{"compound": "tetragonal potassium palladium hydride (K3PdH3)", "space_group": "P4/mbm", "method": "DD-r²SCANH with spin-orbit coupling", "minimum direct energy gap less the fundamental gap with the dielectric-dependent hybrid DD-r²SCANH [eV]": 0.00}
{"compound": "orthorhombic Cs3CuTeS9", "space_group": "Cmce", "method": "r²SCAN+rVV10", "mass density [g/cm3]": 3.57, "signed distance to the hull of all other phases (positive above) [meV per atom]": -5, "crystal binding energy relative to isolated atoms [eV/atom]": 3.26}
{"compound": "trigonal Zr3Rh2IrBi3 intermetallic", "space_group": "P3m1", "method": "r²SCAN+rVV10", "mass density [g/cm3]": 10.98, "signed distance to the hull of all other phases (positive above) [meV per atom]": 0, "crystal binding energy relative to isolated atoms [eV/atom]": 5.80}
{"compound": "Sn2SeI2", "space_group": "P-3m1", "method": "r²SCAN+rVV10", "static dielectric constant ε0": 85.5}
{"compound": "orthorhombic barium palladium sulfide (BaPdS2)", "space_group": "Cmcm", "method": "DFT (r2SCAN)", "high-frequency relative permittivity": 7.04}
{"compound": "tetragonal Mg3ZrHg5 intermetallic", "space_group": "I4mm", "method": "r²SCAN+rVV10", "mass density [g/cm3]": 10.54, "signed distance to the hull of all other phases (positive above) [meV per atom]": 18, "crystal binding energy relative to isolated atoms [eV/atom]": 1.90, "density of states at the Fermi energy [per eV per atom]": 0.38}
{"compound": "CsLiBrCl", "space_group": "P4/nmm", "system": "pair: Br Cl", "method": "PET-MAD, in a cluster expansion on structures that the potential relaxed and DFT didn't", "order–disorder transition temperature from an MLIP-based cluster expansion [K]": 167, "T for full site disorder (MLIP-based CE) [K]": 1643, "antisite fraction at 1000 K from an MLIP-based cluster expansion [%]": 42.2, "ordering energy from an MLIP-based cluster expansion [meV per atom]": 6}
{"compound": "wulfenite (PbMoO4)", "space_group": "I41/a", "method": "DFT (r2SCAN)", "highest hole effective mass in any crystal direction [m_0]": 3.64, "energy separation between the highest and second-highest valence bands at the VBM k-point [eV]": 0.61, "minimum interband spacing to the next-higher band over near-edge electron states [eV]": 0.44, "smallest separation ΔE_min to the next band for near-edge hole states [eV]": 0.20, "splitting between the spin-up and spin-down conduction band minima [eV]": 0.00, "absolute VBM offset between spin channels [eV]": 0.00}
{"compound": "trigonal K2Sb2B2O7", "space_group": "P-3m1", "system": "gap: HSE06, wavelength: 589, thickness: 500", "method": "r²SCAN+rVV10 with independent particles and HSE06's gap", "electronic contribution to the relative permittivity at the independent-particle level": 3.76}
{"compound": "ZrTi2S6", "space_group": "C2/m", "method": "r²SCAN+rVV10", "static dielectric constant ε0": 74.9}
{"compound": "tetragonal Ga4B6P7O28(PO4)3", "space_group": "P-4", "method": "DFT (r2SCAN)", "mean atomic volume [Å³ per atom]": 11.8}
{"compound": "NaAlMo2O8", "space_group": "P-3m1", "method": "r²SCAN, of the electrons alone, at long wavelengths", "optical index n": 1.772, "birefringence": 0.057}
{"compound": "orthorhombic ytterbium hafnium oxide (YbHfO3)", "space_group": "Pnma", "method": "DFT (r2SCAN)", "net spin moment [μB per atom]": 0.00}
{"compound": "orthorhombic RaAu intermetallic", "space_group": "Cmcm", "method": "DFT (PBEsol)", "E_form [eV/atom]": -0.59}
{"compound": "Ba2ZnTeO6", "space_group": "C2/m", "system": "temperature: 300", "method": "Boltzmann equation in PET-MAD, on a structure that the potential relaxed and DFT didn't", "off-diagonal fraction κOD/κL at room temperature (phonon Boltzmann transport, MLFF) [%]": 41, "four-phonon scattering fraction for heat-carrying phonons at room temperature (BTE, MLIP) [%]": 22, "thermal-conductivity-weighted median phonon mean free path at room temperature from the BTE with a machine-learning interatomic potential [nm]": 2.8}
{"compound": "rhombohedral germanium telluride", "method": "hybrid DFT (HSE06)", "theoretical direct gap Eg^dir [eV]": 0.95}
{"compound": "B3AsSe6", "space_group": "Pa-3", "system": "gap: HSE06, wavelength: 405, thickness: 500", "method": "DFT (r2SCAN)", "theoretical Kane energy at the minimum direct band gap [eV]": 0.00}
{"compound": "tetragonal cesium sodium lanthanum bromide (Cs2NaLaBr6)", "space_group": "I4/m", "method": "r²SCAN+rVV10", "mean atomic volume [Å³ per atom]": 37.3}
{"compound": "triclinic Li2(NH3)CN2", "space_group": "P1", "method": "derived from perturbation theory for the dielectric response (r²SCAN)", "Δn (in-plane)": 0.250}
{"compound": "tetragonal BaZnAsF", "space_group": "P4/nmm", "method": "DFT (r2SCAN)", "mean atomic volume [Å³ per atom]": 21.4}
{"compound": "hexagonal CsHfOF3", "space_group": "P-62m", "method": "r²SCAN+rVV10", "mass density [g/cm3]": 5.73, "crystal binding energy relative to isolated atoms [eV/atom]": 5.83}
{"compound": "ZrICl", "space_group": "C2/m", "method": "DFT (r2SCAN)", "remark": "or more", "effective electron mass mn* in the direction of largest mass [m_0]": 50}
{"compound": "tetragonal lithium magnesium osmium silicide (LiMgOs2Si2)", "space_group": "P4mm", "method": "DFT (r2SCAN)", "E_form [eV/atom]": -0.25}
{"compound": "cubic magnesium zinc silicide (MgZnSi)", "space_group": "F-43m", "method": "hybrid DFT (HSE06)", "mean atomic volume [Å³ per atom]": 17.9}
{"compound": "rhombohedral ScHO", "space_group": "R-3m", "method": "r²SCAN, of the electrons alone, at long wavelengths", "optical index n": 2.320, "birefringence": 0.104}
{"compound": "orthorhombic lithium tin arsenide (LiSn2As3)", "space_group": "Cmc21", "method": "DFT (r2SCAN)", "theoretical energy gap [eV]": 0.92}
{"compound": "Tl2HgF2", "space_group": "I4/mmm", "method": "r²SCAN with spin-orbit coupling", "conduction-band-edge spin splitting calculated with r²SCAN [meV]": 0.000, "r2SCAN spin splitting at the valence band maximum [meV]": 0.000, "αR (CBM, r2SCAN) [eV Å]": 0.00, "Rashba parameter at the VBM (r2SCAN) [eV Å]": 0.00, "valence-band-edge valley splitting calculated with r²SCAN [meV]": 0.000}
{"compound": "orthorhombic ZnSiAsP", "space_group": "Pmm2", "method": "DFT (r2SCAN)", "E_form [eV/atom]": -0.29}
{"compound": "hexagonal alane (AlH3)", "space_group": "P63/mmc", "method": "HSE06+D3", "net spin moment [μB per atom]": 0.00}
{"compound": "rhombohedral indium gallium chloride (In3Ga2Cl7)", "space_group": "R3", "method": "the Bethe-Salpeter equation (on r²SCAN's bands)", "lowest singlet exciton binding energy from the Bethe–Salpeter equation [eV]": 0.456, "energy of the first bright exciton relative to the lowest singlet exciton [meV]": 0.000}
{"compound": "orthorhombic cesium scandium tin oxide (CsScSn2O6)", "space_group": "Immm", "method": "r²SCAN+rVV10", "theoretical energy gap [eV]": 3.57}
{"compound": "tetragonal zinc cyanamide (ZnCN2)", "space_group": "P42/mmc", "method": "hybrid DFT (HSE06)", "static dielectric constant ε0": 7.5}